DFT results

Cu [Fm-3m], B-Cl pair (interstitial B and Cl on Cu's site), 108-site supercell
functional: PBEsol on rescaled r2SCAN geometries
remark: not checked against measurements; the lone B has another site of nearly the same energy; only an order of magnitude, with no vibrational entropy
log₁₀ K$_{pair}$ at 100 °C (dilute-limit equilibrium ratio of pair concentration to the product of isolated-solute concentrations, all per host atom): 2.4
log₁₀ K$_{pair}$ at 400 °C (dilute-limit equilibrium ratio of pair concentration to the product of isolated-solute concentrations, all per host atom): 1.9